Calculated properties

gas-phase dissociation CoCl2(OMe2)⁺ → CoCl2⁺ + Me2O by ωB97M-V//ωB97X-D3(BJ) (remark: not checked against measurements) -> ΔE of dissociation at 0 K 2.47 eV
gas-phase dissociation SiH3CH2SiH2Me⁺ → SiH3CH2SiHCH3⁺ (rearranged) + H, parent molecule: 1,3-disilabutane by ωB97M-V//ωB97X-D3(BJ) (remark: not checked against measurements) -> ΔE of dissociation at 0 K 0.47 eV
anion dissociation (SbOF3⁻ → SbF3⁻ + O, gas phase) by ωB97M-V//ωB97X-D3(BJ) (remark: not checked against measurements; unsure, as CCSD(T) disagrees) -> ΔE of dissociation at 0 K 3.68 eV
reaction AlH(AsH3)⁺(g) → AlH⁺(g) + AsH3(g) by ωB97M-V//ωB97X-D3(BJ) (remark: not checked against measurements) -> ΔE of dissociation at 0 K 1.22 eV
the gas-phase dissociation Ru(EtCp)(CO)2⁺ (rearranged) → Ru(CO)2 + EtCp⁺ by ωB97M-V//ωB97X-D3(BJ) (remark: not checked against measurements; a ground state's spin is unsure) -> ΔE of dissociation at 0 K 5.56 eV
the gas-phase dissociation MgCl(NCO)⁻ → Mg(NCO)⁻ + Cl by ωB97M-V//ωB97X-D3(BJ) (remark: not checked against measurements) -> ΔE of dissociation at 0 K 4.18 eV
gas-phase dissociation Hacnac⁺ → CH3C(O)CHC(CH3)NH + CH3⁺, parent molecule: 4-methylamino-3-penten-2-one by ωB97M-V//ωB97X-D3(BJ) (remark: not checked against measurements) -> ΔE of dissociation at 0 K 5.51 eV
reaction Si(SiCl3)Cl2⁺(g) → SiCl2⁺(g) + SiCl3(g) by ωB97M-V//ωB97X-D3(BJ) (remark: not checked against measurements) -> ΔE of dissociation at 0 K 3.59 eV
the gas-phase dissociation CuCl(NH2)⁻ → CuCl + NH2⁻ by ωB97M-V//ωB97X-D3(BJ) (remark: not checked against measurements; the double hybrid and the other functionals disagree) -> ΔE of dissociation at 0 K 4.31 eV
gas-phase unimolecular decomposition of the MgFCl cation to MgF + Cl⁺ by ωB97M-V//ωB97X-D3(BJ) (remark: not checked against measurements) -> ΔE of dissociation at 0 K 6.28 eV
the gas-phase dissociation FeCl(CO)2⁻ → Fe(CO)2⁻ + Cl by ωB97M-V//ωB97X-D3(BJ) (remark: not checked against measurements; unsure, as CCSD(T) disagrees; spin-contaminated; a ground state's spin is unsure) -> ΔE of dissociation at 0 K 5.22 eV
the gas-phase dissociation GeH(NH2)⁺ → Ge(NH2)⁺ + H by ωB97M-V//ωB97X-D3(BJ) (remark: not checked against measurements) -> ΔE of dissociation at 0 K 0.97 eV
gas-phase dissociation MgCl(SMe)⁻ → Mg(SMe) + Cl⁻ by ωB97M-V//ωB97X-D3(BJ) (remark: not checked against measurements) -> ΔE of dissociation at 0 K 2.12 eV
gas-phase dissociation CoCp(CNMe)⁺ → Co(CNMe) + Cp⁺, CNMe: methyl isocyanide by ωB97M-V//ωB97X-D3(BJ) (remark: not checked against measurements; spin-contaminated) -> ΔE of dissociation at 0 K 6.10 eV
the gas-phase dissociation dmp⁻ → (CH3)2NCH2CH2 + CH2⁻, parent molecule: 3-dimethylaminopropyl radical by ωB97M-V//ωB97X-D3(BJ) (remark: not checked against measurements) -> ΔE of dissociation at 0 K 3.60 eV
removal of one neutral bromine atom from SiH2Br⁺ in vacuum to leave SiH2⁺ by ωB97M-V//ωB97X-D3(BJ) (remark: not checked against measurements) -> ΔE of dissociation at 0 K 4.21 eV
gas-phase unimolecular decomposition of the TeCl4 cation to TeCl3 + Cl⁺ by ωB97M-V//ωB97X-D3(BJ) (remark: not checked against measurements) -> ΔE of dissociation at 0 K 5.47 eV
F⁺ loss from the rearranged gas-phase WH2F4⁺ ion to give WH2F3 by ωB97M-V//ωB97X-D3(BJ) (remark: not checked against measurements) -> ΔE of dissociation at 0 K 13.46 eV
gas-phase unimolecular decomposition of the SO2Br2 cation to SO2Br + Br⁺ by ωB97M-V//ωB97X-D3(BJ) (remark: not checked against measurements) -> ΔE of dissociation at 0 K 2.45 eV
gas-phase unimolecular decomposition of the MoClI cation to MoI + Cl⁺ by ωB97M-V//ωB97X-D3(BJ) (remark: not checked against measurements) -> ΔE of dissociation at 0 K 8.33 eV
removal of one neutral chlorine atom from GeCl3(NiPr2)⁺ in vacuum to leave GeCl2(NiPr2)⁺ by ωB97M-V//ωB97X-D3(BJ) (remark: not checked against measurements) -> ΔE of dissociation at 0 K 2.77 eV
gas-phase dissociation SnMe3(OMe)⁻ → SnMe2(OMe) + CH3⁻ by ωB97M-V//ωB97X-D3(BJ) (remark: not checked against measurements; the ion is at best metastable) -> ΔE of dissociation at 0 K 2.53 eV
the gas-phase dissociation Mg(vinyl)2⁺ → Mg(vinyl) + C2H3⁺ by ωB97M-V//ωB97X-D3(BJ) (remark: not checked against measurements) -> ΔE of dissociation at 0 K 3.16 eV
gas-phase dissociation MoEtCl4⁻ → MoCl4⁻ + C2H5 by ωB97M-V//ωB97X-D3(BJ) (remark: not checked against measurements) -> ΔE of dissociation at 0 K 1.75 eV
the gas-phase dissociation CH2SiMe3⁻ → SiMe3⁻ + CH2, parent molecule: trimethylsilylmethyl radical by ωB97M-V//ωB97X-D3(BJ) (remark: not checked against measurements) -> ΔE of dissociation at 0 K 4.38 eV
gas-phase dissociation MgCl(NHMe)⁻ → Mg(NHMe)⁻ + Cl by ωB97M-V//ωB97X-D3(BJ) (remark: not checked against measurements) -> ΔE of dissociation at 0 K 4.37 eV
the gas-phase dissociation ZnMe(NEt2)⁻ → Zn(NEt2)⁻ + CH3 by ωB97M-V//ωB97X-D3(BJ) (remark: not checked against measurements; the ion is at best metastable) -> ΔE of dissociation at 0 K 1.52 eV
gas-phase dissociation Zr(OEt)3⁺ → Zr(OEt)2⁺ + OEt by ωB97M-V//ωB97X-D3(BJ) (remark: not checked against measurements; a structure keeps a stray imaginary mode) -> ΔE of dissociation at 0 K 5.01 eV
removal of one neutral chlorine atom from TaCl5⁺ in vacuum to leave TaCl4⁺ by ωB97M-V//ωB97X-D3(BJ) (remark: not checked against measurements) -> ΔE of dissociation at 0 K 0.49 eV
anion dissociation (SiF2Br2⁻ → SiFBr2⁻ + F, gas phase) by ωB97M-V//ωB97X-D3(BJ) (remark: not checked against measurements) -> ΔE of dissociation at 0 K 4.43 eV
breakup of the free negative ion CrF5⁻ into CrF4 and F⁻ fragments by ωB97M-V//ωB97X-D3(BJ) (remark: not checked against measurements) -> ΔE of dissociation at 0 K 3.41 eV
the gas-phase dissociation SnBrI2⁺ → SnI2 + Br⁺ by ωB97M-V//ωB97X-D3(BJ) (remark: not checked against measurements) -> ΔE of dissociation at 0 K 5.37 eV